First-principles data

[r2SCAN] Ga3Al2P3As2 (R3m): atomic volume = 21.3 Å³/atom
[PET-OMat-S (machine-learned potential)] MgIr3 (Imm2), -2.25% isotropic strain within the (001) plane: total energy per atom referenced to zero strain = 23.32 meV atom⁻¹, average in-plane normal stress (+ tensile, − compressive) = -11.53 GPa